First-principles data

compound, method, remark, result
elementary step CH2CCHCCH* + * → CH2CCH* + CHC* on Mo(111), harmonic transition-state theory on rev-vdW-DF2, this method missed its lab check on barriers, "log10(k_f/s⁻¹) at 200 °C 7.0; log10(k_f/s⁻¹) at 300 °C 8.2; log10(k_f/s⁻¹) at 400 °C 8.9; log10 of the site-normalized backward rate constant in s⁻¹ at unit coverages, 300 °C -1.2; reactive sticking coefficient at 300 °C (log10) 0.0"
"O-transfer step from adsorbed CH3C(O)O to the Rh(111) surface, CH3C(O)O* → CH3CO* + O*", harmonic transition-state theory on RPBE//rev-vdW-DF2, -, "log10(k_f/s⁻¹) at 200 °C -2.8; log10(k_f/s⁻¹) at 300 °C -0.2; log10(k_f/s⁻¹) at 400 °C 1.6; log10 of the site-normalized backward rate constant in s⁻¹ at unit coverages, 300 °C 3.6"
surface reaction N2H4* + O* ⟶ NH2NH* + OH* on the Ru(10-11) slab, harmonic transition-state theory on RPBE//rev-vdW-DF2, "the barrier may be too low, as DFT didn't follow the whole path", "200 °C forward rate constant per site at unit coverages, log10(k/s⁻¹) 6.7; 300 °C forward rate constant per site at unit coverages, log10(k/s⁻¹) 7.7; 400 °C forward rate constant per site at unit coverages, log10(k/s⁻¹) 8.4; log10 of the site-normalized backward rate constant in s⁻¹ at unit coverages, 300 °C 6.6"
the reaction HCOOH* + Cl* → HCOO* + HCl* on Ir(111), harmonic transition-state theory on r²SCAN+rVV10//rev-vdW-DF2, the same calculation in rev-vdW-DF2 missed its lab check on barriers, "200 °C forward rate constant per site at unit coverages, log10(k/s⁻¹) 8.5; 300 °C forward rate constant per site at unit coverages, log10(k/s⁻¹) 9.6; 400 °C forward rate constant per site at unit coverages, log10(k/s⁻¹) 10.3"